## Sr4CaS5 [I4/mmm]
r2SCAN+D4 results
⟨ε$_{∞}$⟩: 4.330
n$_{∞}$ (orientational average): 2.081
signed birefringence (n$_{ε}$ − n$_{ω}$): 0.001

## NaIBr$_{2}$ [R$\bar{3}$m]
r²SCAN results
atomic volume: 37.2 Å3/atom

## Pt$_{5}$V [Cmmm]
PBEsol results
lowest ω$_{opt}$(Γ) (< 0 if imaginary): 97.51 cm⁻¹

## CdHgZn3Te5 [R3m]
Stillinger-Weber (force field) results
remark: without LO-TO splitting
top zone-centre optical mode: 270 cm⁻¹

## OsMn$_{2}$C$_{6}$As$_{6}$ [P$\bar{3}$1m]
r²SCAN results
volumetric mass density: 4.136 g/cm³
nearest-neighbor distance averaged over all atoms: 1.871 Å
cell length a: 7.431 Å
lattice parameter c: 6.898 Å
average distance from the Os site to its 6 nearest neighbors: 1.996 Å

## YLaAg$_{4}$ [F$\bar{4}$3m]
HSEsol results
near-Fermi-level density of states (DOS, window half-width ≈ 0.2 eV): 0.781 states/eV per atom

## Zn$_{2}$PbCs$_{2}$O$_{4}$ [C2/m]
r²SCAN results
hole effective mass (harmonic mean over directions): 2.311 m0

## Na3In2GaO6 [P-31m], +2% uniaxial strain along [0001]
PBEsol results
lowest ω$_{opt}$(Γ) (< 0 if imaginary): 72.44 cm⁻¹
⟨ε$_{∞}$⟩: 3.852
n$_{∞}$ (orientational average): 1.962
signed birefringence (n$_{ε}$ − n$_{ω}$): -0.220

## Pt$_{2}$Si$_{2}$SO$_{5}$ [Cm]
LDA results
remark: doubtful: it includes the strain energy of another functional's geometry
energy of mixing ΔE$_{mix}$ (reference states: PtSiS$_{3}$ and PtSiO$_{3}$, both in space group C2/m): 146.0 meV/atom

## SnHgZn$_{2}$S$_{4}$ [Pmm2]
AM05 results
remark: doubtful: it includes the strain energy of another functional's geometry
formation energy per atom: -0.31 eV atom⁻¹

## CuAs [P$\bar{3}$m1]
rMS-RPBEl results
formation energy per atom: 0.11 eV atom⁻¹

## MnKF$_{2}$Cl$_{2}$ [P4/mmm]
r²SCAN results
near-Fermi-level density of states (DOS, window half-width ≈ 0.2 eV): 0.135 states/eV per atom
DOS spin polarization near E$_{F}$: 100 %
maximum spin magnetic moment on a single atom: 3.614 Bohr magnetons

## Bi2O2Se [I4/mmm]
HSE06 results
calculated bandgap energy: 1.23 eV

## alpha-InCuSe$_{2}$, at 2 GPa
r²SCAN results
lowest ω$_{opt}$(Γ) (< 0 if imaginary): 54.50 cm⁻¹
average lattice thermal conductivity at 300 K: 7.740 W/m-K
lattice contribution to the thermal conductivity normal to the c axis at 300 K: 7.723 W/m-K
lattice contribution to the c-axis thermal conductivity at 300 K: 7.774 W/m-K
lattice thermal conductivity (κ$_{xx}$ + κ$_{yy}$ + κ$_{zz}$)/3 at 300 K with one isotope per element: 7.802 W/m-K
measured: InCuSe2 (I-42d) at ambient pressure: thermal conductivity 3.7 W/(m K) (298 K); InCuSe2 (chalcopyrite, I-42d) at ambient pressure: thermal conductivity 3.7 W/(m K) (300 K)

## AlScYN$_{3}$ [P3m1], +1.6% uniaxial strain along [1-100]
r²SCAN results
strain-induced change in total energy: 2.239 meV/atom
uniaxial tensile stress (negative in compression): 3.987 GPa

## AlRhTiMg [F$\bar{4}$3m]
PET-OMAD-S (machine-learned potential) results
atomic volume: 15.0 Å3/atom